Compound; Symmetry; Case; Theory; ΔE_f [eV]
HfPdBi; I4mm; neutral Bi-on-Hf antisite, 27-atom cell, from the pure elements; PBE; 1.06